Computed values

When trigonal Mg2Ti4CN (space group P-3m1) (-2% uniaxial strain along [0001]) is calculated with rMS-RPBEl, the theoretical bandgap energy is 0.0 eV.